According to r²SCAN, the (103) surface plane of tetragonal Fe$_3$Ir$_4$ in I4/mmm has a work function of 4.5 eV.

At the r²SCAN level, cubic LiCu in Fd$\bar{3}$m shows a volume of 13 Å³ per atom.

At the G0W0 from r2SCAN level, Na2TeO4 in P21/c shows a theoretical excess of the least direct gap over the band gap by G0W0, before the exciton of 0.07 eV.

According to revTPSS, cubic FeCo$_7$ in Fm$\bar{3}$m has a theoretical band gap of 0.0 eV.

According to r2SCAN, Reuss's bound at 300 K, monoclinic KNb$_3$O$_8$ in P2$_1$/c has a Reuss bulk modulus at 300 K by r2SCAN of 67.5 GPa.

At the r²SCAN level, triclinic Sr$_3$Ga$_3$N$_5$ in P$\bar{1}$ shows a density of 5.34 g/cm³, an energy above competing phases of -2 meV/atom and a cohesive energy of 4.21 eV/atom. In experiments on it, the density is 5.322 g/cm³ (triclinic, X-ray density).

At the Boltzmann equation in r2SCAN, with Ta's mass set to 92.9 level, tetragonal Cu$_6$TaNbS$_8$ in P$\bar{4}$m2 (temperature: 300, mass of: Ta, mass: 92.9) shows a mean lattice thermal conductivity at 300 K by the Boltzmann equation in r2SCAN, with one element's mass changed of 4.23 W/(m K), a lattice thermal conductivity in its best direction at 300 K by the Boltzmann equation in r2SCAN, with one element's mass changed of 4.27 W/(m K), a lattice thermal conductivity in its worst direction at 300 K by the Boltzmann equation in r2SCAN, with one element's mass changed of 4.14 W/(m K), a ratio of the best direction's lattice thermal conductivity to the worst's at 300 K by the Boltzmann equation in r2SCAN, with one element's mass changed of 1.03, a mean lattice thermal conductivity with one isotope of each element at 300 K by the Boltzmann equation in r2SCAN, with one element's mass changed of 4.26 W/(m K) and a mean width of the phonons, as a share of their frequency, at 300 K by the Boltzmann equation in r2SCAN, with one element's mass changed of 2.33 %.

According to the bands' velocities (r2SCAN, with PBEsol's spin-orbit correction), α-Ta$_2$C has a plasma energy in r2SCAN of 2.73 eV.